r2SCAN run on Ca2RuIrO6 in P2_1/c finished: TDDFT reflectance at 58.4 nm = 7.7 %, TDDFT reflectance at 30.4 nm = 3.89 %, TDDFT absorption depth at 58.4 nm = 8.0 nm, TDDFT absorption depth at 30.4 nm = 10.6 nm